Computed values

## Ge2As2Se5 [P-3m1]
HSE06 results
complexity factor of the electrons in HSE06: 7.6
electron mass in HSE06, in the lightest direction: 0.21 mₑ
electron mass in HSE06, in the heaviest direction: 1.36 mₑ
least vertical distance from the electrons' band to the next, near its edge, in HSE06: 0.22 eV
assured complexity factor of the electrons in HSE06: 7.6
assured density-of-states mass of the electrons in HSE06: 1.15 mₑ